Computed values

Within GAM, Au2Sr2PAs (#187) is found to have a volume per atom of 25.4 A^3/atom.